DFT results

The P-P pair (P_Si–P_Si) in zirconium orthosilicate (space group I41/amd) (in its lowest form at each charge) was studied in DFT (r2SCAN) (remark: the pair may not be bound; not checked against measurements), where its lowest principal value of the elastic dipole tensor for q = -2, E_F = E_VBM (positive = expansive) equals 10.3 eV, its middle principal elastic dipole moment at charge -2, Fermi level at VBM (sign convention: positive expands the crystal) equals 12.3 eV and its most positive principal value of the elastic dipole tensor for charge state -2, Fermi level pinned at the VBM (positive for an expansive defect) equals 27.5 eV.

Within DD-r2SCAN, the La-Si pair (La_Al–Si_Al) in alpha-aluminium oxide (space group R-3c) (in its lowest form at each charge) (remark: the pair may not be bound; the supercell may bias an open shell's anisotropy; not checked against measurements) is found to have a lowest principal value of the elastic dipole tensor for q = +2, E_F = E_VBM (positive = expansive) of 22.7 eV, a middle principal elastic dipole moment at charge +2, Fermi level at VBM (sign convention: positive expands the crystal) of 28.0 eV and a most positive principal value of the elastic dipole tensor for charge state +2, Fermi level pinned at the VBM (positive for an expansive defect) of 33.0 eV.

Within hybrid DFT (HSE06), an In interstitial (In_i) in zincblende gallium(III) phosphide (in the lowest form on its migration path) (remark: a rival form or path lies close; not checked against measurements) is found to have a lowest principal value of the elastic dipole tensor for q = +1, E_F = E_VBM (positive = expansive) of 16.5 eV, a middle principal elastic dipole moment at charge +1, Fermi level at VBM (sign convention: positive expands the crystal) of 17.3 eV and a most positive principal value of the elastic dipole tensor for charge state +1, Fermi level pinned at the VBM (positive for an expansive defect) of 17.3 eV.

Within DFT (r2SCAN), the In-vacancy pair (In_Nb–V_Nb) in body-centered cubic niobium metal (in the lowest form on its migration path) (remark: a rival form or path lies close; the same calculation in PBEsol missed its lab check) is found to have an algebraically smallest eigenvalue of P_ij, the elastic dipole tensor (positive if the crystal expands) of -7.8 eV, an intermediate eigenvalue of the elastic dipole tensor (positive for lattice expansion) of -3.9 eV and a highest principal component of the elastic dipole tensor, P_max (positive for expansion of the host) of -3.9 eV.